DFT results

Compound & Symmetry & Method & Result \\
\hline
ZrMoN & P4/nmm & r²SCAN & net magnetic moment μ 0.00 μB/atom \\
(001) calcium tellurite surface & P2_1, monoclinic & r²SCAN & γ_surf 0.36 J m⁻² \\